{"compound": "appearance of Cl⁺ from gaseous Mo(O)HCl under electron impact (co-products: Mo(O)H + 2 e⁻)", "method": "r2SCAN-D4//ωB97X-D3(BJ)", "remark": "not checked against measurements", "thermochemical threshold energy at 0 K [eV]": 17.74}